Computed values

## NbC (space group Fm-3m), Zr diffusing by the vacancy mechanism, occupying the Nb lattice site, associated with a missing Nb atom
r2SCAN meta-GGA results
Bader charge of Zr (in the lowest state): 1.98 e
magnetic moment of Zr (in the lowest state): 0 μB
relaxation volume (in the lowest state): 0.1 Å³
shortest Zr-C distance (in the lowest state): 2.28 Å

## beta-Ga2O3 (space group C2/m), complex of an Al-on-Ga substitution and a Zr-on-Ga substitution, charge +1, on the Ga site with 6 O at 1.94 to 2.07 Å, atom: Zr with 6 O at 2.02 to 2.20 Å, part of the defect
r2SCAN meta-GGA results
Bader charge of Zr (ground state): 2.67 e